Computed values

| formula | system | functional | remark | result |
|---|---|---|---|---|
| perovskite BaTiO3/BaZrO3 (111) superlattice | 2/2 cation-layer stacking, stress-free, R-3m symmetry, a_pc ≤ b_pc ≤ c_pc | LDA | the same calculation in r2SCAN+rVV10 missed its lab check; functionals disagree on whether it's polar | polar soft-mode frequency ω_SM along a 56 cm⁻¹; soft-mode wavenumber along b 56 cm⁻¹; frequency of the soft mode polarized along c 56 cm⁻¹; soft-mode fraction of the ionic dielectric constant along a 0.84; relative contribution of the soft mode to the lattice dielectric constant along b 0.84; soft-mode fraction of the ionic dielectric constant along c 0.84 |
| H at an interstitial site in amorphous In-Ga oxide (In:Ga = 1:2 at. ratio) | structure 7, 180 atoms per cell | r2SCAN | a learned potential made the glass; not checked against measurements; the RPA puts such levels lower in energy | defect level +1/-1 below E_C (positive = below the CBM), with each charge state at its minimum-energy site -0.76 eV |
| Ru(PF3)4 + HCl → RuHCl(PF3)4 (gas phase, oxidative addition) | - | ωB97M-V//ωB97X-D3(BJ) | this method missed its lab check on activation energies | activation enthalpy at 298 K relative to the separated reactants on the singlet surface -49.8 kJ/mol |
| Rh(EtCp)(CO)2 adsorbed on Rh(111) precovered with 10.2 H per nm² | supercell area of 1.57 nm² | rev-vdW-DF2 | - | net Bader charge of the adsorbate -0.01 e; work function change upon adsorption, ΔΦ -0.77 eV; ω_max of the adsorbate (harmonic) 3158 cm⁻¹ |